DFT results

Q: What does HSEsol give for NaMg26Se26I [F-43m]?
A: The V/N is 26 Å³/atom.